Calculated properties

According to r2SCAN+U, rhombohedral VSiF6 (space group R-3, no. 148) has an electron eff. mass (ab plane) of 5.0 m_0 and an electron effective mass along c of 3.1 m_0. According to r2SCAN, orthorhombic Ag4Zn8Ge (space group Pmm2, no. 25) has a DOS at the Fermi level of 0.28 per eV per atom. According to r2SCAN+rVV10, triclinic Sn2H3CPO3Cl2 (space group P-1, no. 2) has an average electron effective mass of 1.20 m_0. At the r2SCAN level, tetragonal La2Pd4Al3Si (space group P-4m2, no. 115) shows an unscreened Drude plasma frequency ħω_p of 4.13 eV, a minimum Drude plasma frequency over polarization directions of 2.85 eV, a lowest plasmon energy ħω_pl of 12.32 eV, a LSPR quality factor −ε′/ε″ (λ = 633 nm) of 0.54, a solar absorptance of an opaque sample of 36 % and a daylight transmittance of a 10 nm film of 35 %. According to r2SCAN, orthorhombic ThCoGe (space group Cmcm, no. 63) has an atomic volume of 20 Å^3/atom. At the r2SCAN level, MnCu6Zn2 (space group C2/m) shows a heat of formation of -0.1 eV/atom. According to r2SCAN, orthorhombic TmWC2 (space group Pnma, no. 62) has a bulk modulus B of 225 GPa. According to r2SCAN, orthorhombic Zr2Ni3Pt3 (space group Pmmm, no. 47) has an imaginary part of the dielectric constant due to interband transitions at 0.5 eV of 8.5, an imaginary part of the dielectric constant due to interband transitions at 0.75 eV of 8.3, an imaginary part of the dielectric constant due to interband transitions at 1 eV of 15, an imaginary part of the dielectric constant due to interband transitions at 1.25 eV of 28, an imaginary part of the dielectric constant due to interband transitions at 1.5 eV of 43 and an imaginary part of the dielectric constant due to interband transitions at 2 eV of 41.